When D022 VAl3 in I4/mmm is calculated with SevenNet-l3i5 (machine-learned potential), the atomic volume is 14.7 Å³/atom.
When AgAu₂In₂Sn in R3m (biaxially strained by -3.6% in the (0001) plane) is calculated with LDA, the calculated band-gap energy is 0.00 eV.
We ran PBEsol+DMFT on CoPSe in P21/c (-1.2% biaxial strain in the (100) plane) and found that its calculated band-gap energy is 0.26 eV.
When Mn2FePdNi2 in P3m1 is calculated with LDA, the net magnetization is 1.85 μB per atom.
When N₇Ti₂W₃Zr₂ in R3m is calculated with HSE06 (remark: doubtful: it includes the strain energy of another functional's geometry), the formation energy per atom is -0.90 eV/atom.
When CaCoGe₂Ni in P4₂/mmc is calculated with HSE06 (remark: doubtful: it includes the strain energy of another functional's geometry), the formation energy per atom is -0.47 eV/atom.
When Hf₂S₂SeTe in Pm is calculated with HSE06 (remark: doubtful), the electron band mass is 1.03 m_0.
When Hf4CB in I41md (on the lattice of Hf4CN) is calculated with r2SCAN, the DOS near E_F (about ±0.4 eV) is 0.663 states/eV per atom.
We ran HSE06 on Al2PAs in R3m and found that its calculated band-gap energy is 2.05 eV.
We ran SCAN on Na3LaCl6 in R3 and found that its calculated band-gap energy is 5.41 eV.
We ran r²SCAN+SOC on C₂SeSn₄Te in P-6m2 (at 6 GPa) and found that its atomic volume is 19.1 Å³/atom.
We ran SG4 on HfNi2Si2 in I4/mmm (+1% uniaxial strain along [110]) and found that its atomic volume is 13.3 Å³/atom.